Calculations on the reaction MoH2Cp2* → MoHCp2* + H* on Mo(110) precovered with 11.4 H per nm² (1.75 nm² cell) with optB88-vdW//rev-vdW-DF2 (remark: the same calculation in rev-vdW-DF2 missed its lab check on clean surfaces' barriers) yield a transition-state energy relative to the gas-phase reactant of -2.80 eV.